Calculated properties

* Si0.5Ge0.5(100)(2×1) with two H per dimer (one on each atom), etch step F2(g) → 2 F (together on its neighbour Si), with the surface's Si-Si and Si-Ge parted, and Si-Ge formed (the first reaction of F2 near the Si-Si back bond of (*Ge)(*GeH)(*Si)SiH), near the site: one Si that starts bonded to Si at 2.36, Si at 2.36, Si at 2.39 and Ge at 2.41 Å, 1.22 nm² cell: rev-vdW-DF2//r2SCAN+rVV10 (remark: not checked against measurements; one random arrangement of the alloy) reaction energy (from the separated reactants to the product) -5.70 eV
* monoclinic HfO2, substitutional barium impurity at the hafnium site neighboring a substitutional tungsten impurity at the hafnium site, charge +1, spin 1/2, about C1 symmetry, nucleus: W with 7 O at 1.79 to 2.25 Å, part of the defect, 4.68 Å from the atom with the most spin: DD-PBE0 on HSE06 geometries (remark: transition-metal guests' couplings missed their lab check; a lower, rearranged state exists; the PAW potential made test molecules' isotropic parts too large; the isotropic part lacks core polarization) isotropic ¹⁸³W hyperfine coupling a -0.20 MHz
* aqueous reaction in which F⁻ breaks the Ge-Ge bond of the Ge model cluster Ge(GeH3)(OH)2-GeH3, no further explicit waters, etchant at 1 mol/L, associative path: ωB97M-V/SMD//B3LYP-D4 (remark: this method missed its lab check; with so few waters the barrier may be far off; ωB97M-V's barriers for Ge and SiGe are far above those from measured etch rates) gas-phase electronic part of the Gibbs energy barrier at 25 °C 94.5 kJ/mol, continuum solvation part of the Gibbs energy barrier at 25 °C -2.9 kJ/mol, zero-point part of the Gibbs energy barrier at 25 °C -17.8 kJ/mol, thermal enthalpy part of the Gibbs energy barrier at 25 °C -0.4 kJ/mol, entropic (-TΔS) part of the Gibbs energy barrier at 25 °C -1.5 kJ/mol
* Zr-doped α-Ga2O3 (R-3c) with 3.12% of the Ga sites substituted (1.3×10²¹ cm⁻³), periodic array of neutral dopants, at the undoped r2SCAN lattice, no spin-orbit coupling: TASK on r2SCAN geometries (remark: not checked against measurements) Fermi level above the conduction band edge 1.150 eV